First-principles data

Compound & Symmetry & Case & Functional & Formation energy E_f [eV] \\
\hline
Ti2Co4Al3 & P-3m1 & neutral antisite Ti on the Co sublattice (8-fold site), relative to the pure elements, supercell of 36 atoms & r²SCAN+rVV10 & 1.7 \\